Computed values

inverse trirutile Cr$_{2}$WO$_{6}$ (P4$_{2}$/mnm), (110)-oriented surface by r²SCAN (remark: with the H2O and NH3 split) -> cation-site adsorption energy of H$_{2}$O relative to that of NH$_{3}$ -0.36 eV
langasite-type STGS, (10$\bar{1}$0)-oriented surface by r²SCAN (remark: with the H2O and NH3 split) -> cation-site adsorption energy of H$_{2}$O relative to that of NH$_{3}$ -0.45 eV
orthorhombic YMoO$_{3}$ (Pnma), (100)-oriented surface, on: cation by r2SCAN+U (remark: with the H2O and NH3 split) -> cation-site adsorption energy of H$_{2}$O relative to that of NH$_{3}$ -0.58 eV
orthorhombic SmVO$_{3}$ (Pnma), (100)-oriented surface by r2SCAN+U (remark: with the H2O and NH3 split) -> cation-site adsorption energy of H$_{2}$O relative to that of NH$_{3}$ -0.48 eV
NiO (Fm-3m), (110) surface, on: cation by r2SCAN+U (remark: with the H2O and NH3 split) -> cation-site adsorption energy of H$_{2}$O relative to that of NH$_{3}$ -0.21 eV
orthorhombic SrGa$_{2}$B$_{2}$O$_{7}$ (Cmcm), (110)-oriented surface by r²SCAN (remark: with the H2O and NH3 split) -> cation-site adsorption energy of H$_{2}$O relative to that of NH$_{3}$ -0.50 eV